Within r2SCAN, neutral He in an interstitial position (He_i) in Ti-Pt-Ga compound TiPt6Ga [P4/mmm] (32-atom cell) is found to have a density of states within about 0.4 eV of the Fermi level of 0.444 states/eV per atom.
Within PET-OMAD-S (machine-learned potential), Te-site I (ITe) (site 2 of 2) in Ge6 S1 Se3 Te2 [P3m1] (1 in 6) is found to have a substitution energy of 0.01 eV.
A neutral Al-on-Zn antisite defect (AlZn) in Ca-Zn-Al compound Ca4ZnAl [P4/mmm] (24-atom cell, from the pure elements) was studied in r²SCAN+D3(BJ) (remark: doubtful), where its formation energy equals 0.11 eV.
Vanadium-site Mn (Mn_V) in C15 TaV2 (1 in 16) was studied in PET-OMat-S (machine-learned potential), where its substitution energy equals -0.83 eV.
Sn-site Sb (SbSn) (site 2 of 2) in Sn2BiTaO6 (tin bismuth tantalum oxide) [R3] (1 in 8) was studied in r²SCAN+rVV10, where its lattice constant a equals 5.527 Å, its lattice constant c equals 19.68 Å, its mean distance from the doped site to its 3 nearest neighbours equals 2.022 Å and its change in volume per atom equals -1.700 %.
Within HSE06, La2CoPdC (lanthanum cobalt palladium carbide) [P4/mmm] is found to have a density of states within about 0.4 eV of the Fermi level of 0.408 states/eV per atom.
Co-site Ir (IrCo) (next to 12 Co) in Co-Al compound Co7Al [Fm-3m] (1 in 28) was studied in r2SCAN, where its density of states within about 0.4 eV of the Fermi level equals 0.716 states/eV per atom, its spin polarisation near the Fermi level equals -50.96 %, its net spin moment of the cell equals 44.81 μB and its largest spin moment on one atom equals 1.828 μB.
Within LDA, Ti-site Nb (NbTi) in Ti-Co-Pt-Al compound TiCoPtAl [I-4m2] (1 in 8) (remark: doubtful: it includes the strain energy of another functional's geometry) is found to have a substitution energy of 1.30 eV.
Within SG4, the ordered ZrIn0.5Al0.5 (110) surface [Pmmm] (7.5 Å film) is found to have a work function of 4.02 eV.
The (001) surface of Nb5Ru6Pd [Immm] (12.7 Å film) was studied in HSE06, where its theoretical band gap equals 0.00 eV.
The neutral Pd vacancy (VPd) (site 5 of 5) in La-Sc-Pd compound La3ScPd12 [P4/mmm] (32-atom cell) was studied in PBEsol, where its density of states within about 0.4 eV of the Fermi level equals 0.379 states/eV per atom.
Within PBEsol, Se substituting for Bi in K4Na2AsBi [P-6m2] (1 in 4) (remark: doubtful) is found to have a net spin moment of the cell of 0.247 μB and a largest spin moment on one atom of 0.003 μB.
Within HISS+SOC, Se-site Cl (ClSe) (site 1 of 3) in Nb2 S5 Se3 W2 [P1] (1 in 6) is found to have a density of states within about 0.4 eV of the Fermi level of 0.254 states/eV per atom.
Se-site Sb (SbSe) (next to 3 Mg and 3 Pb) in Mg1 Pb3 Se2 Te2 [R3m] (1 in 8) was studied in r2SCAN (remark: doubtful: the moment doesn't fit the electron count, so bands are partly filled on this k-mesh), where its net spin moment of the cell equals 0.852 μB and its largest spin moment on one atom equals 0.220 μB.
A sheet of HfTaSe2Te2 [P2/m] (2 layers) was studied in r²SCAN+D3(BJ), where its density of states within about 0.2 eV of the Fermi level equals 0.441 states/eV per atom.
Within GLLB-SC, BeZn3SeS3 [R3m] is found to have a hole mass (harmonic mean over directions) of 0.501 m_e.